compound  symmetry  method  remark  highest phonon wavenumber at q = 0 (without LO–TO splitting) [1/cm]
zirconium iridium phosphide (ZrIrP)  F4̄3m, No. 216  PET-OMAD-S (machine-learned potential)  without LO-TO splitting  252